Computed values

Task: estimate the r2SCAN result for a Zn atom (bonded to 5 O; 2.61 Å from the defect) at interstitial H (charge -1; as a hydroxyl; nearest metals In at 2.5 Å, In at 2.6 Å, Zn at 2.6 Å, Zn at 2.8 Å and In at 2.9 Å) in amorphous oxide with a metal composition of In:Ga:Zn = 1:1:2 (remark: not checked against measurements; a learned potential made the glass; metals trap two of the electrons, and in HSE06 such forms are almost never as stable as charge +1; without the cell's charged background, about 0.2 eV higher per unit of positive charge; with the core hole its sign may differ).
Answer: initial-state zinc 1s core-electron binding energy minus its mean value in the film without defects -0.62 eV and initial-state Zn 1s core-level binding energy shift relative to the same atom in the defect-free structure -0.22 eV

Task: estimate the ωB97M-V/SMD//B3LYP-D4 result for the second transition state in the aqueous cleavage of the Si-F bond of Si(OSiH3)2(OH)-F (a cluster model of fluorinated SiO2) by OH⁻ (3 further explicit waters, etchant at 1 mol/L, associative path; at this point: Si-F breaks).
Answer: bond order (Wiberg) of the Si–F linkage to the departing fragment 0.22, IAO atomic charge at the Si centre 1.90 e and net atomic charge of the leaving F from IAO population analysis -0.65 e

Task: estimate the RPBE//rev-vdW-DF2 result for the reaction CN* → C* + N* on Mo/N-terminated β-Mo2N(001) (remark: a lower path, on which other bonds change too, may exist).
Answer: forward activation barrier from the adsorbed reactant 1.89 eV

Task: estimate the ωB97M-V//ωB97X-D3(BJ) result for the gas-phase ligand exchange Rh(MeCp)(chd) + AlH3 → RhH(chd) + AlH2(MeCp) (chd: 1,3-cyclohexadiene).
Answer: ratio of the Eckart tunneling-corrected to the uncorrected rate constant for the highest TS at 100 °C 1, ratio of the Eckart tunneling-corrected to the uncorrected rate constant for the highest TS at 200 °C 1, ratio of the Eckart tunneling-corrected to the uncorrected rate constant for the highest TS at 300 °C 1 and ratio of the Eckart tunneling-corrected to the uncorrected rate constant for the highest TS at 400 °C 1

Q: What does r2SCAN-D4//ωB97X-D3(BJ) give for gas-phase dissociative attachment (e + GaF3(C2H4) → F + GaF2(C2H4)⁻, anion made up of weakly associated fragments) (remark: not checked against measurements)?
A: The thermodynamic threshold (T = 0 K) is 2.79 eV.

Task: estimate the ωB97X-D3(BJ) result for gaseous MoO2Br2⁺ (doublet, cation of: dibromodioxomolybdenum).
Answer: net Hirshfeld charge on the Mo atom 0.98 e, Hirshfeld charge per O atom -0.20 e, Hirshfeld charge per Br atom 0.21 e, Hirshfeld spin density on Mo -0.03, unpaired spin population on each oxygen from Hirshfeld analysis 0.00 and unpaired spin population on each bromine from Hirshfeld analysis 0.52

Q: What does transition-state theory on CCSD(T)//PBE0-D3(BJ) give for the gas-phase reaction PMe3 + H2O → PMe2(OH) + CH4 (remark: not checked against measurements; the barrier from the reactants' complex may be much higher)?
A: The log10 of the pseudo-first-order rate coefficient (s⁻¹) at 200 °C under 100 Pa of the co-reactant is -30.6, the log10 of the pseudo-first-order rate coefficient (s⁻¹) at 300 °C under 100 Pa of the co-reactant is -24.7 and the log10 of the pseudo-first-order rate coefficient (s⁻¹) at 400 °C under 100 Pa of the co-reactant is -20.5.

Q: What does HSE06 ΔSCF on r2SCAN+rVV10 geometries give for a surface N atom (bonded to 2 H and Si, and to Cl of the adsorbate; level with the adsorbate-free surface's top heavy atom) beside intact adsorbed ClF3 on β-Si3N4 (0001) with surface densities of 6.0 nm⁻² for NH2 and 6.0 nm⁻² for NH (surface concentration Γ = 0.67 nm⁻²) (remark: its lab check passed, but had no case like this; at best metastable, as a reacted form is lower)?
A: The N 1s binding energy (referenced to the vacuum level of the adsorbate-free surface, calibrated to one measured line) is 403.54 eV and the EB(N 1s) − EB(substrate N 1s) is 3.10 eV.

Task: estimate the r2SCAN with HSE06 band edges result for P_Nb in ζ-Nb2O5 (growth conditions chosen to minimise the dopant's formation energy, chemical potentials of -1 eV (P) and -2.13 eV (Nb) referenced to the elements) (remark: not checked against measurements).
Answer: ΔEf(q = +4) with the Fermi energy at the VBM -2.36 eV, ΔEf(q = +3) with the Fermi energy at the VBM -0.65 eV, ΔEf(q = +2) with the Fermi energy at the VBM 0.01 eV, ΔEf(q = 0) with the Fermi energy at the VBM 2.97 eV, ΔEf(q = -1) with the Fermi energy at the VBM 7.20 eV and ΔEf(q = -2) with the Fermi energy at the VBM 10.83 eV

Task: estimate the r2SCAN result for an O atom (bonded to 1 In and 3 Zn; 3.92 Å from the defect) at an O vacancy holding one H (charge -1; as H on metal; the missing O was bonded to 2 In and 2 Zn; nearest metals Zn at 1.9 Å, In at 1.9 Å, Zn at 2.3 Å, In at 2.6 Å and Zn at 3.7 Å) in amorphous oxide with a metal composition of In:Ga:Zn = 2:1:3 (remark: such values missed their lab check; a learned potential made the glass; it may ionize in a larger cell; metals trap two of the electrons, and in HSE06 such forms are almost never as stable as charge +1).
Answer: ¹⁷O quadrupole coupling C_Q (eQV_zz/h) -1.87 MHz and electric field gradient asymmetry parameter 0.78

Q: What does ωB97X-D3(BJ) give for the product complex of the gas-phase protolysis Mo(CH2CHCH2)Cp(CO)2 + CH3OH → Mo(CH2CHCH2)(CH3O)(CO)2 + CpH (spin singlet)?
A: The entropy with respect to the infinitely separated reactants (298 K, 1 bar) is -173.2 J/(mol K) and the Σq_Hirshfeld (atoms of reactant 1) is 0.32 e.

Q: What does r2SCAN on HSE06 geometries give for a nearest-neighbor Sn_Zn–V_Zn pair in wurtzite ZnO (charge +1, spin 1/2, about C1 symmetry, nucleus: O with 4 Zn at 1.95 to 1.99 Å, 3.02 Å from the atom with the most spin)?
A: The quadrupolar coupling constant χ of oxygen-17 is -0.68 MHz and the site spin magnetisation (Voronoi-cell integration) is 0.044 electrons.

Task: estimate the transition-state theory on optB88-vdW//r2SCAN+rVV10 result for H2 adsorbed on amorphous SiO2 with 4.1 OH per nm², carrying the product of O-H* + RuCpEt(CO)2 → O-Ru(C5H5)(CO)2* + C2H6 (lateral cell area: 1.45 nm²) (remark: not checked against measurements; one patch of a glass that a learned potential made; the precursor's own reaction is doubtful; the slab has a lower form).
Answer: log10[k_des,mol (s⁻¹)] at 350 °C 13.1 and log10[k_des,mol (s⁻¹)] at 450 °C 13.1

Q: What does r2SCAN give for a single interstitial Mg atom in a-Si2N2O (q = +1, midgap Fermi level, mean over the most stable site in each supercell) (remark: not checked against measurements; a learned potential made the glass; the guest binds to a flaw of the glass in some cells; charge or spin leaves the guest in some cells)?
A: The E_sol (ref. bulk Mg) is -0.24 eV and the E_sol (ref. free Mg atom) is -1.95 eV.

Task: estimate the r2SCAN on r2SCAN+rVV10 geometries result for an N atom (bonded to 2 C and Zr; one of 2 alike) of intact adsorbed Zr(NMe2)4 on O(2×2)/Ru(0001) surface with hcp-site O at 1/4 ML coverage (surface concentration Γ = 0.99 nm⁻²).
Answer: ground-state QTAIM charge of N -1.26 e

Task: estimate the r2SCAN+rVV10//rev-vdW-DF2 result for *Al(CH3)2Cl2 + *TaCl4 → *Ta(CH3)Cl4 + *Al(CH3)Cl2 on Al-terminated Al3Ta(110) (remark: this method puts whole depositions too far uphill; the program warned about an electronic state).
Answer: surface reaction energy ΔE, each adsorbate in its own cell 0.21 eV

Q: What does r2SCAN-D4/SMD//B3LYP-D4 with no outer waters give for the anation of [Al(H2O)6]³⁺ by C2H3O2⁻ in aqueous medium to yield [Al(C2H3O2)(H2O)5]²⁺ and H2O (ligand, in any protonation state: acetate) (remark: the same calculation in ωB97M-V/SMD missed its lab check; the method's mean absolute error on like measurements is 8.8 log units)?
A: The log10 of the association constant at 25 °C is 14.4.

Q: What does ωB97M-V//PBE0-D3(BJ) give for the gas-phase reaction Si(NMe2)4 + HF → SiF(NMe2)3 + HNMe2 (remark: not checked against measurements)?
A: The reaction enthalpy at 298 K is -90.3 kJ/mol, the ΔG_rxn at 298 K and 1 bar is -106 kJ/mol, the ΔG_rxn at 500 K and 1 bar is -116 kJ/mol and the ΔG_rxn at 700 K and 1 bar is -125 kJ/mol.

Task: estimate the ωB97X-D3(BJ) result for gaseous AlMe2(O2CH) (name: (formato)dimethylaluminium).
Answer: net Hirshfeld charge on the Al atom 0.56 e, Hirshfeld group charge of each methyl ligand -0.19 e and Hirshfeld charge on the formato ligand -0.18 e

Task: estimate the rev-vdW-DF2//r2SCAN+rVV10 result for the reaction NH3(g) → N(surface) + 3/2 H2(g) on clean RuAl(110) surface after uptake of 1.0 N atoms/nm² (lateral cell area of 1.00 nm²) (remark: r2SCAN+rVV10 missed its lab check; r2SCAN+rVV10's magnetism here may be an artefact).
Answer: average ΔE of reaction over the coverage range from zero to the present coverage -0.02 eV

Task: estimate the ωB97X-D3(BJ) result for the [HfI4···SiCl(OSiH3)3]‡ transition state on the gas-phase pathway to HfClI3 + SiI(OSiH3)3 (singlet path; second reactant: a molecular model of a chloride; surface modeled: silica) (remark: another of the model's groups binds in the highest saddle, which may lie too low).
Answer: r(Si–I) for the bond being formed 2.68 angstrom and MBO of the forming Si–I bond 0.70

Q: What does ωB97M-V//r2SCAN+rVV10 give for the reaction [C4H10O3P]H* + Hf(NMe2)4 → [C4H10O3P]Hf(NMe2)3* + HNMe2 (Hf(NMe2)4 = tetrakis(dimethylamido)hafnium) at a full inhibitor layer of butylphosphonic acid (bound by BuPO3H2 + OH* → PC4H10O3* + H2O; 3.3 per nm²) on amorphous HfO2 surface bearing 6.7 OH groups per nm² (lateral cell area: 1.19 nm²) (remark: not checked against measurements; one patch of a glass that a learned potential made)?
A: The reaction energy to the adsorbed products, relative to the separated reactants is -1.63 eV.

Task: estimate the harmonic transition-state theory on r2SCAN+rVV10//rev-vdW-DF2 result for the reaction SiCl2CH3* → CH3* + SiCl2* on Ir(111) (remark: the same calculation in rev-vdW-DF2 missed its lab check on barriers).
Answer: log10(k1/s⁻¹), forward step, T = 200 °C 6.4, log10(k1/s⁻¹), forward step, T = 300 °C 7.4, log10(k1/s⁻¹), forward step, T = 400 °C 8.1 and lg(k_rev/s⁻¹) at 300 °C, site-normalised, unit coverages 4.7

Q: What does HSE06 on r2SCAN geometries give for Si (Fd-3m) (in tension along [111], other stresses relaxed) (remark: the same calculation in r2SCAN missed its lab check)?
A: The theoretical tensile strength (estimated at the strain of the r2SCAN stress peak) is 22.4 GPa.

Task: estimate the PBEsol result for vacancy-assisted diffusion of substitutional Zr on Ag sites in face-centered cubic Ag (path: the lowest for long-range travel) (remark: a rival form or path lies close; this method missed its lab check).
Answer: minimum eigenvalue of ΔPij = Pij(saddle) − ⟨Pij(ground state)⟩, averaged over orientations, P being the elastic dipole tensor (positive for expansion) -3.7 eV, middle principal value of the elastic dipole difference between the transition state and the orientational average of the ground state, positive for expansion 0.1 eV and maximum eigenvalue of the elastic dipole difference P_saddle − ⟨Pgs⟩, with ⟨ ⟩ the average over orientations (positive = expansive) 4.9 eV

Q: What does PBEsol give for As substituting for Si at the (112)[1-10] symmetric tilt grain boundary in C11b WSi2 (one solute atom per 0.82 nm²) (remark: not checked against measurements; the solute relaxes over 1 Å off that site)?
A: The segregation energy at the most stable site, relative to a substitutional site in bulk WSi2 (negative = favorable segregation) is -0.75 eV.

Q: What does PBE0-D3(BJ)//ωB97X-D3(BJ) give for the formation of the ScCl⁺/Cl⁻ ion pair in electron collisions with free ScCl2 molecules (remark: not checked against measurements)?
A: The thermodynamic threshold (T = 0 K) is 7.87 eV.

Q: What does PBE0-D3(BJ)//ωB97X-D3(BJ) give for the gas-phase ion-pair formation e⁻ + InMe2(CH2tBu) → InMe2⁻ + CH2tBu⁺ (rearranged) + e⁻ (remark: not checked against measurements)?
A: The thermodynamic threshold (T = 0 K) is 7.75 eV.

Q: What does r2SCAN+rVV10 give for tetragonal (P42/nmc) ZrO2 (clamped to the polar phase's (011) plane at 0% biaxial strain, in its own lowest orientation) (remark: not checked against measurements)?
A: The one third of the trace of the optical dielectric tensor is 5.08.

Task: estimate the ωB97M-V//ωB97X-D3(BJ) result for gaseous Rh(N2) (name: (dinitrogen)rhodium).
Answer: ground-state multiplicity 2

Q: What does PBE0-D3(BJ)/SMD//B3LYP-D4 give for the Si–N bond-breaking reaction between OH⁻ and a cluster mimicking silicon nitride (Si(NH2)F2-NHSiH3) under aqueous conditions (with 3 extra explicit water molecules and 1 M etchant, via an associative route) (remark: this method missed its lab check)?
A: The ΔG of the reactant complex vs. separated reactants (25 °C) is 24.4 kJ/mol, the Gibbs free energy of the first transition state (Si-O bond formation and H transfer) relative to the separated reactants at 25 °C is 45.3 kJ/mol, the ΔG(INT1, adduct) at 25 °C relative to separated reactants is -36.9 kJ/mol, the Gibbs free energy of the second transition state (H transfer) relative to the separated reactants at 25 °C is 7.6 kJ/mol, the second-intermediate free energy referenced to the free reactants (adduct, 25 °C) is 7.9 kJ/mol and the Gibbs free energy of TS3 (Si-N bond cleavage and H transfer) relative to the separated reactants at 25 °C is 9.3 kJ/mol.

Task: estimate the r2SCAN+rVV10 result for NH3 adsorbed on diamond(111), with one H on each top C atom (coverage 1.14 per nm², intact).
Answer: adsorbate charge state from Bader charge analysis (net charge, electron gain negative) -0.01 e and shift in the local vacuum level above the surface upon adsorption -0.12 eV